DFT results

With DFT-r2SCAN, we obtain for the neutral point defect Ni_Co in copper cobalt nickel oxide (CuCoNiO4) [#74] (28 atoms/cell) a net spin moment of the cell of 1 μB and a largest spin moment on one atom of 0.738 μB.
Calculations on the neutral point defect v_O (next to 1 W) in h-WO3 [#193] (24 atoms/cell) with DFT-HSE06 (remark: doubtful) yield a net spin moment of the cell of 0.250 μB and a largest spin moment on one atom of 0.062 μB.
Calculations on the point defect Co_Be in wurtzite BeO (1 of 36 replaced) with DFT-r2SCAN yield a net spin moment of the cell of 3 μB and a largest spin moment on one atom of 2.419 μB.
With DFT (LDA), we obtain for the point defect Pd_Mg (site 1 of 2) in Mg2SiO4 [#164] (1 of 8 replaced) a net spin moment of the cell of 1.998 μB and a largest spin moment on one atom of 1.368 μB.
With DFT-PBEsol, we obtain for a neutral As vacancy in La6P3As2Bi [P-1] (36-atom cell) (remark: doubtful: the moment doesn't fit the electron count, so bands are partly filled on this k-mesh) a net spin moment of the cell of 1.222 μB and a largest spin moment on one atom of 0.041 μB.
Calculations on the point defect Re_Ni in wolframite-type NiMoO4 (1 of 4 replaced) with DFT-r2SCAN (remark: not the ground state) yield a net spin moment of the cell of 7 μB.
With HSE03, we obtain for the neutral point defect v_As in InAl3As2Sb2 [#35] (32 atoms/cell) a net spin moment of the cell of 1 μB and a largest spin moment on one atom of 0.083 μB.
With DFT-r2SCAN, we obtain for W substituting for Cr in VMo2CrO6 [R3] (1 in 4) (remark: doubtful: the cell isn't fully relaxed) a net spin moment of the cell of 10 μB and a largest spin moment on one atom of 2.428 μB.